First-principles data

With WC, we obtain for a 2D sheet of TiZrPTe2 a work function of 5.00 eV. With DFT (PBE), we obtain for a 2D sheet of MnGaAlS4 (+4.5% uniaxial strain in its plane, at right angles to a shortest lattice vector) (remark: doubtful) a work function of 3.75 eV. With r2SCAN+SOC, we obtain for a 2D sheet of GeBi2Te4 (+1% biaxial strain in its plane) (remark: doubtful) a work function of 5.28 eV. Calculations on a 2D sheet of ZrTi3Te4P2 (+1.5% biaxial strain in its plane) with DFT (PBE) yield a work function of 5.03 eV. Calculations on a sheet of HfPtSe3Te with DFT (PBE) (remark: doubtful) yield a work function of 4.47 eV. With RPBE, we obtain for a 2D sheet of WTaTe4 (+1.5% biaxial strain in its plane) a work function of 4.77 eV. Calculations on a 2D sheet of WVSSe3 with RPBE+SOC (remark: doubtful) yield a work function of 5.14 eV. Calculations on a 2D sheet of ReSSe with DFT (PBE) yield a work function of 4.30 eV.